an isolated pair of neutral K and Br atoms, lowest electronic state found, relative to the separate atoms by scalar-relativistic MP2 (remark: not checked against measurements) → interatomic potential at 0.9 Å 191.8 eV, interatomic potential at 1 Å 128.7 eV, interatomic potential at 1.1 Å 86.31 eV, interatomic potential at 1.2 Å 58.24 eV, interatomic potential at 1.3 Å 40.53 eV, interatomic potential at 1.4 Å 29.24 eV
RhI/Rh(111) adsorption system by rev-vdW-DF2 → Bader charge on the adsorbate (net) 0.03 e, adsorption-induced work function change at a coverage of one adsorbate per 1.01 nm² -0.61 eV, highest harmonic vibrational frequency of the adsorbate 176 cm⁻¹
silicon adatom on the platinum-terminated (101) face of Pt₂Si in the I4/mmm structure, bulk-terminated, minimum-surface-energy termination by r²SCAN (remark: this method missed its lab check on pure metals' adatoms; this ideal face wouldn't be stable in equilibrium) → energy barrier to migration parallel to [010] 0.38 eV, Arrhenius activation energy for diffusion (formation + migration) in direction [010], stoichiometric material at 300 °C 1.42 eV, migration barrier perpendicular to [010] 0.38 eV, sum of formation and migration energies for diffusion across [010], stoichiometric composition at 300 °C 1.42 eV
the second transition state in the aqueous cleavage of the Si-C bond of SiF3-CH3 (a cluster model of a low-k organosilicate) by F⁻, 2 further explicit waters, etchant at 1 mol/L, associative path; at this point: Si-O forms, Si-C breaks and H transfer by ωB97M-V/SMD//B3LYP-D4 → Si-C WBO (bond to leaving group) 0.39, intrinsic atomic orbital partial charge on the central silicon atom 1.98 e, intrinsic atomic orbital (IAO) charge of the departing carbon -0.92 e, Wiberg index for the partially formed Si-O bond 0.38
reaction Ru(MeCp)* + O* → Ru(cyclo[C(CH2)CHCHCHCH])* + OH* on Ru(0001) by r²SCAN+rVV10//rev-vdW-DF2 (remark: the same calculation in rev-vdW-DF2 missed its lab check; no saddle was found on the path) → E_max(proposed path) − ΣE(separately adsorbed reactants) 1.65 eV
tBuOH adsorbed on bare α-Al2O3(0001), non-dissociative adsorption, θ = 0.73 nm⁻² by HSE06-D3//r²SCAN+rVV10 → adsorption energy E_ads (negative = exothermic) -1.93 eV
amorphous Ga-Zn oxide (Ga:Zn = 2:1), O atom (bonded to 2 Ga and 1 Zn at 1.81 to 2.00 Å), defect-free, quenched sample 1 by HSE06 on r²SCAN geometries (remark: such values missed their lab check; a learned potential made the glass) → ¹⁷O C_Q 5.35 MHz
methylated amorphous SiO2 (a model of SiOCH), with 2.8 Si-CH3 and 1.4 OH per nm², reaction O-H* + Ru(PhEt)(Et-chd) → O-Ru(PhEt)(Et-chd·H)* (Ru(PhEt)(Et-chd) = (1-ethyl-1,4-cyclohexadiene)(ethylbenzene)ruthenium) at a full inhibitor layer of (dimethylamino)trimethylsilane (bound by SiMe3(NMe2) + H* → SiC3H9* + C2H7N; 0.7 per nm²), 1.45 nm² cell by rev-vdW-DF2//r²SCAN+rVV10 (remark: not checked against measurements; one patch of a glass that a learned potential made; the slab may have a lower form) → ΔE_rxn (separated reactants → adsorbed products) 0.04 eV